Computed values

Calculations on a neutral F interstitial in Hf2ZrGeO8 (space group I-42m) (24-atom cell) with r²SCAN yield a total spin magnetic moment of the cell of 1 μB and a largest local spin magnetic moment μ_spin of 0.207 μB.
With GGA-PBEsol, we obtain for the (110) surface of ZrAu2Ga (space group Fm-3m) (4.6 Å film) a work function of 4.41 eV.
With LDA, we obtain for CaY₂Au₂CuIn₃(110) (space group Amm2, No. 38) (5.4 Å film) a work function of 3.25 eV.
With SevenNet-0 (machine-learned potential), we obtain for a Ni-for-Cu substitution in Sc₄PtCu₂Al (space group R3̄m, No. 166) (1 in 8) an energy of substitution of -0.41 eV.
With mBEEF, we obtain for CoNiB₂ (space group Pm, No. 6) (remark: doubtful: it includes the strain energy of another functional's geometry) a mixing energy relative to NiB and CoB in the Cmcm structure of 9.399 meV per atom.
With GGA-PBEsol, we obtain for a thin film exposing the (100) face of indium(III) phosphide (about 14 Å thick, with N for the outermost P) a calculated VBM–CBM gap of 0.26 eV.
Calculations on a F-for-B substitution in AlB2-type magnesium diboride (space group P6/mmm, No. 191) (1 in 48) with HISS yield an electronic DOS in a window of about ±0.4 eV centered on the Fermi energy of 0.122 states/eV per atom.
Calculations on Sr₂Cu₂In₂Se₅S (space group Cm, No. 8) with GGA-PBEsol yield an atomic volume of 22.5 A^3/atom.